Simulation summary

V₂Cr₂C₃ (space group Cmcm) / DFT (r2SCAN) / D_calc 6.12 g/cc / energy relative to competing phases 94 meV per atom / cohesive energy per atom 5.85 eV atom⁻¹ / density of states at the Fermi energy 0.51 per eV per atom
Y₂MgHfO₆ (space group P2₁/c) / DFT (r2SCAN) / D_calc 6.54 g/cc / energy relative to competing phases 37 meV per atom / cohesive energy per atom 6.99 eV atom⁻¹
MnSiN₂ (space group I4̄2d) / DFT (r2SCAN) / D_calc 4.36 g/cc / energy relative to competing phases -56 meV per atom / cohesive energy per atom 5.41 eV atom⁻¹; vs experiment: MnSiN2 (β-NaFeO2 type, Pna21): density 4.22 g/cm³ (directly measured, not X-ray)
LiCaMgAsTe (space group P3m1) / DFT (r2SCAN) / D_calc 3.68 g/cc / energy relative to competing phases 30 meV per atom / cohesive energy per atom 3.38 eV atom⁻¹
NiPt₇Si₄ (space group P4̄2m) / DFT (r2SCAN) / D_calc 14.12 g/cc / energy relative to competing phases 22 meV per atom / cohesive energy per atom 5.98 eV atom⁻¹ / density of states at the Fermi energy 0.33 per eV per atom
K2SnH6 (space group Fm-3m) / DFT (r2SCAN) / D_calc 2.44 g/cc / energy relative to competing phases 105 meV per atom / cohesive energy per atom 2.15 eV atom⁻¹
BiAlCl6 (space group R3) / DFT (r2SCAN) / D_calc 3.32 g/cc / energy relative to competing phases 26 meV per atom / cohesive energy per atom 3.16 eV atom⁻¹
TiCo₂Be (space group Fm3̄m) / DFT (r2SCAN) / D_calc 6.82 g/cc / energy relative to competing phases -43 meV per atom / cohesive energy per atom 4.83 eV atom⁻¹ / density of states at the Fermi energy 0.08 per eV per atom
CuBe6 (space group R-3) / DFT (r2SCAN) / D_calc 3.31 g/cc / cohesive energy per atom 3.82 eV atom⁻¹ / density of states at the Fermi energy 0.147 per eV per atom
CaCd₂Sb₂ (space group P3̄m1) / r2SCAN+rVV10 / D_calc 5.94 g/cc / energy relative to competing phases -56 meV per atom / cohesive energy per atom 2.67 eV atom⁻¹
HoRuGe (space group Pnma) / DFT (r2SCAN) / D_calc 10.23 g/cc / energy relative to competing phases 48 meV per atom / density of states at the Fermi energy 0.75 per eV per atom
PbBiFeTiO6 (space group Pc) / r2SCAN+U / D_calc 8.13 g/cc